Computed values

When hydroxylated anatase TiO2(001) (4.7 terminal OH nm⁻²) after exchange of 0.8 OH nm⁻² for Br (in-plane supercell area: 1.28 nm2) is calculated with r²SCAN+rVV10 (remark: a rebuilt layer, which a real surface needn't reach; from a provisional projection), the back-bond strength as mean ICOHP before modification, Ti–O bonds that stay intact at surface Ti bonding to 1 added Br is -3.85 eV and the bond-averaged ICOHP for intact back bonds from surface Ti with 1 added Br to neighboring O, after modification is -4.14 eV. We ran r²SCAN+rVV10 on initially clean monoclinic HfO2(-111) with 1.5 O per nm² each replaced by 2 Cl (in-plane supercell area: 1.31 nm2) (remark: from a provisional projection) and found that its back-bond strength as mean ICOHP before modification, Hf–O bonds that stay intact at surface Hf bonding to 1 added Cl is -4.36 eV and its bond-averaged ICOHP for intact back bonds from surface Hf with 1 added Cl to neighboring O, after modification is -4.40 eV. We ran r²SCAN+rVV10 on an initially bare amorphous InGaZnO4 slab with 3.4 O/nm² removed and 2 Cl added in place of each (in-plane supercell area: 1.16 nm2) (remark: a rebuilt layer, which a real surface needn't reach; from a provisional projection; one patch of a glass that a learned potential made) and found that its back-bond strength as mean ICOHP before modification, In–O bonds that stay intact at surface In bonding to 3 added Cl is -3.42 eV and its bond-averaged ICOHP for intact back bonds from surface In with 3 added Cl to neighboring O, after modification is -3.47 eV. When initially bare α-quartz SiO2(0001), closed by siloxane bridges, after adsorbing 7.0 HF per nm² (1.44 nm² cell) is calculated with r²SCAN+rVV10 (remark: a rebuilt layer, which a real surface needn't reach; from a provisional projection), the pre-modification ⟨ICOHP(Si–O)⟩ over unbroken backbonds of outward-displaced surface Si coordinated by 2 added F is -9.17 eV and the ICOHP on the modified surface averaged over the intact backbonds to O neighbors of a raised surface Si bearing 2 added F is -9.40 eV. When initially clean bixbyite Y2O3(111) with 3.1 O atoms per nm² each replaced by 2 Cl (in-plane supercell area: 1.94 nm2) is calculated with r²SCAN+rVV10 (remark: a rebuilt layer, which a real surface needn't reach; from a provisional projection), the back-bond strength as mean ICOHP before modification, Y–O bonds that stay intact at surface Y bonding to 2 added Cl is -3.76 eV and the bond-averaged ICOHP for intact back bonds from surface Y with 2 added Cl to neighboring O, after modification is -3.78 eV. When an initially bare amorphous Al2O3 slab with 2.7 O/nm² removed and 2 F added in place of each (in-plane supercell area: 1.11 nm2) is calculated with r²SCAN+rVV10 (remark: a rebuilt layer, which a real surface needn't reach; from a provisional projection; one patch of a glass that a learned potential made; the slab may be too thin), the back-bond strength as mean ICOHP before modification, Al–O bonds that stay intact at surface Al bonding to 1 added F is -5.61 eV and the bond-averaged ICOHP for intact back bonds from surface Al with 1 added F to neighboring O, after modification is -5.49 eV. When the hydroxylated MgO(111) surface (13.1 bridging OH per nm²) after adsorption of 8.7 HF per nm² (in-plane supercell area: 0.92 nm2) is calculated with r²SCAN+rVV10 (remark: a rebuilt layer, which a real surface needn't reach; from a provisional projection), the back-bond strength as mean ICOHP before modification, Mg–O bonds that stay intact at surface Mg bonding to 2 added F is -1.39 eV and the bond-averaged ICOHP for intact back bonds from surface Mg with 2 added F to neighboring O, after modification is -1.40 eV. When hydroxylated m-ZrO2(-111) [4.5 bridging OH nm⁻², 0.8 OH nm⁻² → Br] (in-plane supercell area: 1.33 nm2) is calculated with r²SCAN+rVV10 (remark: from a provisional projection), the back-bond strength as mean ICOHP before modification, Zr–O bonds that stay intact at surface Zr bonding to 1 added Br is -3.87 eV and the bond-averaged ICOHP for intact back bonds from surface Zr with 1 added Br to neighboring O, after modification is -4.02 eV. We ran r²SCAN+rVV10 on an initially clean α-MoO3(010) slab in which 7.0 oxygen atoms per nm² have each been exchanged for 2 F (in-plane supercell area: 1.29 nm2) (remark: a rebuilt layer, which a real surface needn't reach; from a provisional projection; the slab may be too thin) and found that its pre-modification ⟨ICOHP(Mo–O)⟩ over unbroken backbonds of outward-displaced surface Mo coordinated by 3 added F is -2.73 eV and its ICOHP on the modified surface averaged over the intact backbonds to O neighbors of a raised surface Mo bearing 3 added F is -9.25 eV. We ran r²SCAN+rVV10 on the initially bare (10-10) surface of wurtzite ZnO, with 6.0 nm⁻² O each replaced by 2 F (in-plane supercell area: 1.34 nm2) (remark: from a provisional projection) and found that its back-bond strength as mean ICOHP before modification, Zn–O bonds that stay intact at surface Zn bonding to 1 added F is -2.23 eV and its bond-averaged ICOHP for intact back bonds from surface Zn with 1 added F to neighboring O, after modification is -2.06 eV. When a reconstruction of the clean β-phase Ga2O3 (010) face, after HF adsorption (10.2 molecules nm⁻²) (in-plane supercell area: 1.37 nm2) is calculated with r²SCAN+rVV10 (remark: a rebuilt layer, which a real surface needn't reach; from a provisional projection), the back-bond strength as mean ICOHP before modification, Ga–O bonds that stay intact at surface Ga bonding to 1 added F is -5.11 eV and the bond-averaged ICOHP for intact back bonds from surface Ga with 1 added F to neighboring O, after modification is -4.95 eV. We ran r²SCAN+rVV10 on HCl-treated bixbyite In2O3(111) (bare before treatment, 10.1 HCl/nm² adsorbed) (in-plane supercell area: 1.78 nm2) (remark: a rebuilt layer, which a real surface needn't reach; from a provisional projection) and found that its back-bond strength as mean ICOHP before modification, In–O bonds that stay intact at surface In bonding to 1 added Cl is -3.73 eV and its bond-averaged ICOHP for intact back bonds from surface In with 1 added Cl to neighboring O, after modification is -3.36 eV.